First-principles data

Formula & Space group & System & Functional & Result & expt. \\
\hline
Sc5Y3N8 & R-3m & - & GGA-PBEsol & lowest q = 0 optical phonon frequency ν$_{opt}$ (minus sign if imaginary) 74.08 cm-1 & - \\
rhombohedral MoCu$_{4}$ & R-3m & - & MACE-MPA-0 (machine-learned potential) & lowest q = 0 optical phonon frequency ν$_{opt}$ (minus sign if imaginary) 56.66 cm-1 & - \\
tetragonal Ti$_{2}$NbSi$_{2}$ & P4/mbm & ε_[110] = +1.5%, uniaxial & r²SCAN & lowest q = 0 optical phonon frequency ν$_{opt}$ (minus sign if imaginary) 122.5 cm-1 & - \\
stannite copper cadmium germanium selenide & I-42m & -1.2% biaxial strain parallel to (001) & PET-OMAD-S (machine-learned potential) & lowest q = 0 optical phonon frequency ν$_{opt}$ (minus sign if imaginary) 47.12 cm-1 & - \\
WTaSi2 & P-6m2 & - & BEEF-vdW & lowest q = 0 optical phonon frequency ν$_{opt}$ (minus sign if imaginary) 127.3 cm-1 & - \\
tetragonal TiZr$_{2}$Al & I4/mmm & - & PET-MAD-S 1.6 (machine-learned potential) & lowest q = 0 optical phonon frequency ν$_{opt}$ (minus sign if imaginary) 101.5 cm-1 & - \\
cubic HfRuIrAl & F-43m & ε_[111] = -1%, uniaxial & r²SCAN & lowest q = 0 optical phonon frequency ν$_{opt}$ (minus sign if imaginary) 175.6 cm-1 & - \\
tetragonal Ba$_{5}$Bi$_{2}$OSe & P4/mmm & cell parameters taken from Ba$_{5}$Bi$_{2}$OTe & HSE & lowest q = 0 optical phonon frequency ν$_{opt}$ (minus sign if imaginary) -66.07 cm-1 & - \\
PbGe3 & R3m & on the lattice of SnGe3 & PET-MAD-S 1.6 (machine-learned potential) & lowest q = 0 optical phonon frequency ν$_{opt}$ (minus sign if imaginary) 22.81 cm-1 & - \\
Ba3P2O8 & R-3m & - & r²SCAN & lowest q = 0 optical phonon frequency ν$_{opt}$ (minus sign if imaginary) 66.84 cm-1; average electronic part of the relative permittivity 3.111; mean long-wavelength refractive index 1.764; optical birefringence (extraordinary minus ordinary) -0.006 & refractive index = 1.645 (at 589 nm, greatest principal value) \\
Y2ScRh3Ni3In3 & Imm2 & +0.5% biaxial strain in the (010) plane & r²SCAN & lowest q = 0 optical phonon frequency ν$_{opt}$ (minus sign if imaginary) 55.34 cm-1 & - \\
orthorhombic In$_{4}$NP$_{2}$As & Pmm2 & - & PET-OMAD-S (machine-learned potential) & lowest q = 0 optical phonon frequency ν$_{opt}$ (minus sign if imaginary) 45.05 cm-1 & - \\
rhombohedral BaSrTe$_{2}$ & R-3m & ε_[11-20] = -1.5%, uniaxial & HSE & lowest q = 0 optical phonon frequency ν$_{opt}$ (minus sign if imaginary) 77.50 cm-1 & - \\
monoclinic Al$_{3}$BN$_{2}$As$_{2}$ & Cm & - & r²SCAN & lowest q = 0 optical phonon frequency ν$_{opt}$ (minus sign if imaginary) 105.8 cm-1 & - \\
NaKSeS & P3m1 & - & PET-MAD-S 1.6 (machine-learned potential) & lowest q = 0 optical phonon frequency ν$_{opt}$ (minus sign if imaginary) 86.41 cm-1 & - \\
L12 TiPd3 & Pm-3m & - & AM05 & lowest q = 0 optical phonon frequency ν$_{opt}$ (minus sign if imaginary) 146.5 cm-1 & - \\